At the DFT-r2SCAN level, interstitial B near the interface of SiO2 on Si3N4 (1.1 Å into the amorphous Si3N4 from interface 2, bonded to 1 N + 2 O at charge +3, bonded to 1 N + 1 O + 1 Si at charge -1) (remark: one site in one model; a metastable level in HSE06; the glass itself may hold the carrier; includes a wider rearrangement of the stack; its rebonding leaves an atom further out short of a bond; the defect moves or rebonds away from this site; the same calculation in HSE06 missed its lab check) shows an ε(+2/+1) − E_VBM, a-Si3N4 of 0.02 eV.